Simulation summary

additional Ar atom in a-Ti37Al27C36, in one cell, at the most stable site, with nearby atoms Al 2.72, Ti 2.78, Ti 2.90, C 2.94, Al 3.07, C 3.08, C 3.08, Ti 3.22, Ti 3.55 Å away by r²SCAN (remark: a most stable site has a host atom moved to another place, and a lower one may have been missed; a learned potential made the glass) -> argon vibrational wavenumber in the fixed host (lowest of three modes) 110 1/cm, Ar vibrational frequency (host atoms fixed, middle of three modes) 221 1/cm, vibration frequency of the stiffest of the three argon modes in a static host 239 1/cm